DFT results

rev-vdW-DF2 predicts that Ti(N(CH3)2)2Cl2 adsorbed on Al-terminated γ-TiAl(110) precovered with 3.7 CH3CH(CH2)CH3 per nm² (1.37 nm² cell) (remark: the surface itself rearranges; may include a further rebuilding of the surface) has a maximum Ti-N bond length within the adsorbate of 1.88 angstrom, a maximum C-N bond length within the adsorbate of 1.46 angstrom and a maximum Ti-Cl bond length within the adsorbate of 2.27 angstrom.